{"compound": "LiSbS2", "space_group": "Pnma", "system": "gap: HSE06, wavelength: 589, thickness: 500", "method": "r2SCAN+D4 with independent particles and HSE06's gap", "independent-particle electronic dielectric constant": 7.50}
{"compound": "MgZrN2", "space_group": "I41/amd", "system": "gap: HSE06, wavelength: 589, thickness: 500", "method": "r2SCAN with independent particles and HSE06's gap", "independent-particle electronic dielectric constant": 7.36}
{"compound": "BaLa2ThO6", "space_group": "P-3m1", "system": "gap: HSE06, wavelength: 589, thickness: 500", "method": "r2SCAN with independent particles and HSE06's gap", "independent-particle electronic dielectric constant": 4.06}
{"compound": "Sr2FeH6", "space_group": "Fm-3m", "system": "gap: G0W0, wavelength: 589, thickness: 500", "method": "r2SCAN with independent particles and G0W0's gap", "independent-particle electronic dielectric constant": 3.90}
{"compound": "Li2Sn3O7", "space_group": "C2/m", "system": "gap: HSE06, wavelength: 589, thickness: 500", "method": "r2SCAN+rVV10 with independent particles and HSE06's gap", "independent-particle electronic dielectric constant": 3.41}
{"compound": "Ca2CuZn2P3", "space_group": "P63/mmc", "system": "gap: HSE06, wavelength: 589, thickness: 500", "method": "r2SCAN with independent particles and HSE06's gap", "independent-particle electronic dielectric constant": 9.56}
{"compound": "LiLaB2O5", "space_group": "C2221", "system": "gap: HSE06, wavelength: 589, thickness: 500", "method": "r2SCAN with independent particles and HSE06's gap", "independent-particle electronic dielectric constant": 2.95}
{"compound": "CsAuTe", "space_group": "Pmma", "system": "gap: HSE06, wavelength: 589, thickness: 500", "method": "r2SCAN+rVV10 with independent particles and HSE06's gap", "independent-particle electronic dielectric constant": 5.99}
{"compound": "Rb2Se", "space_group": "P-62m", "system": "gap: HSE06, wavelength: 589, thickness: 500", "method": "r2SCAN+rVV10 with independent particles and HSE06's gap", "independent-particle electronic dielectric constant": 3.66}
{"compound": "CsLuHf2O6", "space_group": "Immm", "system": "gap: HSE06, wavelength: 589, thickness: 500", "method": "r2SCAN+rVV10 with independent particles and HSE06's gap", "independent-particle electronic dielectric constant": 3.29}
{"compound": "LaCuS2", "space_group": "P21/c", "system": "gap: HSE06, wavelength: 589, thickness: 500", "method": "r2SCAN with independent particles and HSE06's gap", "independent-particle electronic dielectric constant": 7.59}
{"compound": "Ba2LuNbO6", "space_group": "C2/m", "system": "gap: HSE06, wavelength: 589, thickness: 500", "method": "r2SCAN with independent particles and HSE06's gap", "independent-particle electronic dielectric constant": 4.31}
{"compound": "CaEu4Br4F6", "space_group": "I4/mmm", "system": "gap: HSE06, wavelength: 589, thickness: 500", "method": "r2SCAN with independent particles and HSE06's gap", "independent-particle electronic dielectric constant": 3.21}
{"compound": "Ba2CrRuO6", "space_group": "Fm-3m", "system": "gap: own, wavelength: 589, thickness: 500", "method": "r2SCAN+U with independent particles and r2SCAN+U's gap", "independent-particle electronic dielectric constant": 8.35}
{"compound": "PbF4", "space_group": "I41/amd", "system": "gap: HSE06, wavelength: 589, thickness: 500", "method": "r2SCAN+rVV10 with independent particles and HSE06's gap", "independent-particle electronic dielectric constant": 3.00}
{"compound": "Ba2IrH5", "space_group": "P4/nmm", "system": "gap: HSE06, wavelength: 589, thickness: 500", "method": "r2SCAN with independent particles and HSE06's gap", "independent-particle electronic dielectric constant": 7.63}
{"compound": "Y2SiIBr", "space_group": "P3m1", "system": "gap: HSE06, wavelength: 1310, thickness: 500", "method": "r2SCAN+rVV10 with independent particles and HSE06's gap", "independent-particle electronic dielectric constant": 11.74}
{"compound": "Pd3SeS3Cl2", "space_group": "Cm", "system": "gap: HSE06, wavelength: 2000, thickness: 500", "method": "r2SCAN+rVV10 with independent particles and HSE06's gap", "independent-particle electronic dielectric constant": 9.83}
{"compound": "AsN3S20Cl4", "space_group": "P1", "system": "gap: HSE06, wavelength: 589, thickness: 500", "method": "r2SCAN+D4 with independent particles and HSE06's gap", "independent-particle electronic dielectric constant": 4.31}
{"compound": "PoSeS", "space_group": "P3m1", "system": "gap: HSE06, wavelength: 589, thickness: 500", "method": "r2SCAN+rVV10 with independent particles and HSE06's gap", "independent-particle electronic dielectric constant": 16.01}
{"compound": "spinel Ag2MoO4", "system": "gap: HSE06, wavelength: 589, thickness: 500", "method": "r2SCAN+rVV10 with independent particles and HSE06's gap", "independent-particle electronic dielectric constant": 4.92}
{"compound": "TiSbI3Cl4", "space_group": "P63mc", "system": "gap: HSE06, wavelength: 589, thickness: 500", "method": "r2SCAN+D4 with independent particles and HSE06's gap", "independent-particle electronic dielectric constant": 4.73}
{"compound": "SbSeI", "space_group": "Pnma", "system": "gap: HSE06, wavelength: 589, thickness: 500", "method": "r2SCAN with independent particles and HSE06's gap", "independent-particle electronic dielectric constant": 10.82}
{"compound": "BaSbO3", "space_group": "Fm-3m", "system": "gap: HSE06, wavelength: 589, thickness: 500", "method": "r2SCAN with independent particles and HSE06's gap", "independent-particle electronic dielectric constant": 5.58}
{"compound": "cubic K2PdBr6", "system": "gap: HSE06, wavelength: 589, thickness: 500", "method": "r2SCAN+rVV10 with independent particles and HSE06's gap", "independent-particle electronic dielectric constant": 5.61}
{"compound": "K2NiI6", "space_group": "P4/mnc", "system": "gap: HSE06, wavelength: 589, thickness: 500", "method": "r2SCAN+rVV10 with independent particles and HSE06's gap", "independent-particle electronic dielectric constant": 12.26}
{"compound": "HfSnSeS2", "space_group": "Pnma", "system": "gap: HSE06, wavelength: 589, thickness: 500", "method": "r2SCAN+rVV10 with independent particles and HSE06's gap", "independent-particle electronic dielectric constant": 8.77}
{"compound": "KFeMo2O8", "space_group": "P-3m1", "system": "gap: HSE06, wavelength: 589, thickness: 500", "method": "r2SCAN+U with independent particles and HSE06's gap", "independent-particle electronic dielectric constant": 3.72}
{"compound": "GeSeS", "space_group": "Pmm2", "system": "gap: HSE06, wavelength: 589, thickness: 500", "method": "r2SCAN+rVV10 with independent particles and HSE06's gap", "independent-particle electronic dielectric constant": 6.44}
{"compound": "Lu3H2O3F", "space_group": "P42mc", "system": "gap: HSE06, wavelength: 589, thickness: 500", "method": "r2SCAN+rVV10 with independent particles and HSE06's gap", "independent-particle electronic dielectric constant": 3.98}
{"compound": "Ba3Er4O9", "space_group": "R3", "system": "gap: HSE06, wavelength: 589, thickness: 500", "method": "PBE with independent particles and HSE06's gap", "independent-particle electronic dielectric constant": 3.89}
{"compound": "rhombohedral Sb2Te3", "space_group": "R-3m", "system": "gap: HSE06, wavelength: 589, thickness: 500", "measured": "electronic permittivity 50 (in the basal plane)", "method": "r2SCAN+D4 with independent particles and HSE06's gap", "independent-particle electronic dielectric constant": 36.30}